Calculated properties

With ωB97M-V with measured sublimation enthalpies, we obtain for the reaction 1/2 [RhCl(CO)2]2(g) + 1/4 N2H4(g) → Rh(s) + 2 CO(g) + 1/4 N2(g) + HCl(g) (remark: this method missed its lab check) a ΔH(298 K) of reaction of 0.37 eV.
With CCSD(T) with measured sublimation enthalpies, we obtain for the reaction Mo(CH2CHCH2)Cp(CO)2(g) + 7 O2(g) → Mo(s) + 6 CO2(g) + 4 CO(g) + 5 H2(g) a ΔH(298 K) of reaction of -27.49 eV.
With CCSD(T) with measured sublimation enthalpies, we obtain for the reaction 1/2 [Cu(Me-amd)]2(g) + 1/2 H2(g) → Cu(s) + HMe-amd(g) (HMe-amd: N,N'-dimethylacetamidine, Me-amd: N,N'-dimethylacetamidinate) a ΔH(298 K) of reaction of -0.18 eV.
With ωB97M-V with measured sublimation enthalpies and rev-vdW-DF2's formation energy of the solid, we obtain for the overall reaction Mo(CO)₆(g) + 2 SiH₃N(CH₃)₂(g) = MoSi₂(s) + 2 CH₃NCH₂(g) + 6 CO(g) + 4 H₂(g) (remark: this method missed its lab check) a ΔH(298 K) of reaction of 3.29 eV.